First-principles data

Task: estimate the DFT-r2SCAN result for Ca3GeS (Imma).
Answer: formation energy -1.3 eV/atom

Q: What does DFT (LDA) give for Cu3F2Br4 (I4/mmm)?
A: The formation energy is -0.9 eV/atom.

Task: estimate the PBE+D3(BJ) result for ScTaS2Te2 (P3m1).
Answer: formation energy -1.0 eV/atom

Task: estimate the DFT-PBE result for BaMoSb2 (I4/mmm) (remark: doubtful: it includes the strain energy of another functional's geometry).
Answer: formation energy -0.3 eV/atom

Task: estimate the PBE+U result for NaTi2V6O13 (P1).
Answer: formation energy -2.7 eV/atom

Task: estimate the DFT (LDA) result for TaReS4 (P-6m2) (remark: doubtful: it includes the strain energy of another functional's geometry).
Answer: formation energy -0.9 eV/atom

Task: estimate the DFT (LDA) result for ordered HfS0.5Se0.5Te (P3m1) (remark: doubtful: it includes the strain energy of another functional's geometry).
Answer: formation energy -1.0 eV/atom

Q: What does DFT-PBEsol give for MnPtPdNi (Pmmm)?
A: The formation energy is -0.2 eV/atom.

Q: What does RPBE give for Nb7Pt6 (R-3m)?
A: The formation energy is -0.5 eV/atom.

Q: What does DFT-PBE give for PrYCo2Si2 (P63/mmc)?
A: The formation energy is -0.6 eV/atom.

Q: What does PBE+U give for Co2NiAs2O8 (P2_1/c)?
A: The formation energy is -1.6 eV/atom.

Q: What does DFT-PBE give for Re2Al (I4/mmm) (remark: doubtful: it includes the strain energy of another functional's geometry)?
A: The formation energy is -0.2 eV/atom.

Q: What does WC give for ordered Hf0.5Zr0.5N (C2/m) (remark: doubtful: it includes the strain energy of another functional's geometry)?
A: The formation energy is -1.9 eV/atom.

Task: estimate the PET-OMAD-S (machine-learned potential) result for Hf4CN3 (C2/m) (C2/m order with 38% unlike pairs).
Answer: formation energy -1.8 eV/atom

Task: estimate the DFT (LDA) result for LaSc2AlN4 (I-4m2) (remark: doubtful: it includes the strain energy of another functional's geometry).
Answer: formation energy -1.5 eV/atom

Q: What does DFT-PBEsol give for SeSnO4 (Cmmm)?
A: The formation energy is -1.1 eV/atom.